{"formula": "Sb2 Sn1 Te3", "sg": "P3m1", "xc": "r²SCAN", "bulk modulus B [GPa]": 27}
{"formula": "Be2 Ca3 Ge4", "sg": "C2/m", "xc": "Meep, on r²SCAN", "WGP ER (λ = 193 nm) [dB]": 16.6, "193 nm transmittance as a wire-grid polarizer [%]": 28}
{"formula": "Al1 Cu2 Ga1 Se4", "sg": "I-4", "xc": "HSE", "highest zone-centre vibrational wavenumber from HSE06, excluding the LO shift [1/cm]": 353, "integrated molar absorption coefficient of the strongest IR line at the HSE06 level [km/mol per formula unit]": 605, "volume-normalized sum of all IR mode intensities calculated with HSE06 [km/mol per Å³]": 8.99, "relative contribution of the most intense peak to the total infrared intensity at the HSE06 level [%]": 38, "strongest IR-active phonon frequency from the HSE06 hybrid functional [1/cm]": 353}
{"formula": "Hf1 Sc1 Sn1", "sg": "P6_3/mmc", "xc": "r²SCAN, for the best-conducting or the mean polarisation", "remark": "above a zero of ε1 at 1.54 eV that is too damped to count", "lowest plasmon energy (best-conducting or mean polarization) [eV]": 16.01}